Crystal, Case, Theory, Remark, "Pt 4f7/2 BE (vs. EF, one-point calibration to experiment) [eV]", ΔBE(Pt 4f7/2) vs. the substrate peak [eV], Initial-state contribution to the Pt 4f7/2 core-level shift relative to the substrate peak [eV], Final-state (screening) contribution to the Pt 4f7/2 binding energy shift from the substrate line [eV]
bare Pt(111), "surface Pt atom (bonded to H and 9 Pt, and to Si of the adsorbate; 0.2 Å above the adsorbate-free surface's top heavy atom) beside reacted SiHMe3 (split into C3H9Si (on Pt) and H (on Pt)), coverage 0.94 per nm²", r2SCAN ΔSCF on r2SCAN+rVV10 geometries, "its lab check passed, but had no case like this; other products may be lower", 71.56, 0.50, -0.06, 0.56